First-principles data

Cl$_{6}$HRe (P$\bar{1}$, triclinic) was studied in r2SCAN+rVV10 shifted to the HSE06 gap, where its refractive index at long wavelengths equals 2.36, its electronic permittivity equals 5.57, its refractive index at 589 nm equals 2.50, its birefringence at long wavelengths equals 0.519, its birefringence at 589 nm equals 0.969 and its onset of direct absorption at 1 per μm equals 1.36 eV.